Compound, Space group, Case, Method, Remark, "Calculated direct gap E_g,dir [eV]", measured
KRbO2, Imm2, -, LDA, -, 2.182, -
Zr2PbGeS6Se2, Cm, at 4.5 GPa, MS0, -, 0.817, -
rhombohedral In2N7Sc4Y, R3m, -, HISS, -, 3.069, -
orthorhombic HfLu2O5, Cmcm, -, HSE06, -, 5.912, -
monoclinic Al3InP2Sb2, Cm, "+2% biaxial strain in the (001) plane, other dimensions held", RS-DDH, -, 1.517, -
rhombohedral AgIrS2, R-3m, on the lattice of NaIrS2, CAM-B3LYP, -, 4.355, -
trigonal F6KNaTi, P312, +2% biaxial strain in the (10-10) plane, PBEsol, -, 5.159, -
rhombohedral SSe3TeZn5, R3m, -, B1WC, -, 1.270, -
monoclinic Si7Sn, Cm, +1.6% biaxial strain in the (001) plane, evGW0@r2SCAN, -, 1.129, -
monoclinic AlCsSe2, C2/c, -, evGW@r2SCAN, -, 5.156, -
tetragonal BeN2Pb, I-42d, -, HSE06, -, 1.188, -
rhombohedral Al2CNOSc, R-3m, -, HISS, -, 2.513, -
orthorhombic CsF7LaLu, Amm2, -, DD-r2SCANH, -, 11.49, -
rhombohedral Al4InP4Sb, R3m, +1.5% uniaxial strain along [11-20], LDA, doubtful: the gap is so narrow that the bands may be crossed or inverted, 0.634, -
h-MgO, P63/mmc, at 8 GPa, LDA, -, 3.624, "MgO (Fm-3m) at ambient pressure: band gap = 7.67 eV (ground-state structure, not zinc-blende; at Γ)"
monoclinic Ga2In3P2Sb3, C2, -1.6% biaxial strain in the (010) plane, evGW@r2SCAN, -, 0.949, -